First-principles data

[HSE06 + Boltzmann transport with a constant mean free path] orthorhombic Cd7Sc [Cmcm, No. 63], crystal structure from r2SCAN, cell edges a, c, b in order of increasing length (remark: the same calculation in r2SCAN missed its lab check; the mean Hall coefficient's sign depends on the scattering that is assumed): ordinary Hall effect (OHE) coefficient in a weak a-axis magnetic field at 295 K (negative for electrons) = 0.802 ×10⁻¹⁰ m³/C, normal Hall coefficient at 295 K (low field along b, negative for n-type conduction) = -0.098 ×10⁻¹⁰ m³/C, ordinary Hall resistivity per unit field ρ_H/B at 295 K for weak B along c (negative for electron-like conduction) = 1.06 ×10⁻¹⁰ m³/C, directional mean of the ordinary Hall coefficient for ω_cτ ≪ 1 at 295 K (R_H < 0 for electrons) = 0.587 ×10⁻¹⁰ m³/C
[ωB97M(2)//PBE0-D3(BJ)] gas-phase reaction CH3N(CH3)CH2CH2NCH2 → CH3N(CH3)CH2CH2 + CH2N (remark: not checked against measurements): ΔH_rxn at 298 K = 309.4 kJ mol⁻¹
[r²SCAN+rVV10] O-covered Ru(0001) at a coverage of 1.3 O atoms/nm², starting from the clean surface, cell area 0.76 nm² (remark: from a provisional projection): mean O-Ru ICOHP (added O bonded to 3 Ru, in an hcp hollow) = -3.66 eV, mean O-Ru bond order ICOBI (added O bonded to 3 Ru, in an hcp hollow) = 0.49
[PBE0-D3(BJ)//ωB97X-D3(BJ)] gas-phase electron-impact dissociative ionization Ni(N2) + e⁻ → Ni⁺ + N2 + 2e⁻ (remark: not checked against measurements): thermodynamic energy threshold E_thr at 0 K = 8.12 eV
[r²SCAN+rVV10 on rescaled rev-vdW-DF2 geometries] Rh in place of one Al atom in the top plane of the Al-terminated θ-CuAl2(001) surface, Rh relaxes off the site (remark: the same calculation in rev-vdW-DF2 missed its lab check on pure metals): formation energy of substitutional Rh on the Al site (referenced to the elemental solids) = -0.85 eV, energy change on moving the impurity to this site from an equivalent site 4.7 Å below the surface = 0.11 eV
[r²SCAN+rVV10] rock-salt AlN co-doped with 4.17 at.% Ca and 4.17 at.% Zr (cation basis), zero stress, one Al44Ca2Zr2N48 special quasirandom structure (SQS): Al effective coordination number = 5.9, average length of bonds to Al = 2.035 angstrom, Zr effective coordination number = 6.0, average length of bonds to Zr = 2.147 angstrom, Ca effective coordination number = 6.0, average length of bonds to Ca = 2.229 angstrom
[r²SCAN+rVV10] Si(OEt)4 adsorbed on TiN(111), with a full layer of O in the places of the next N, and H on one O in three, molecular adsorption, coverage 0.62 nm⁻² (remark: an idealized termination): surface deformation energy = 0.13 eV, adsorbate deformation energy = 0.16 eV, E_int between the deformed adsorbate and surface = -1.57 eV, adsorption energy contribution from nonlocal vdW correlation = -0.74 eV
[rev-vdW-DF2//r²SCAN+rVV10] GaF3(01-12) slab at its fivefold-coordinated site, reaction Ga* + F* + CH3OH(g) → Ga(OCH3)* + HF(g) at a top Ga atom (originally bonded to 5 F), cell area 2.01 nm² (remark: not checked against measurements): ligand uptake energy (negative = exothermic) = -0.28 eV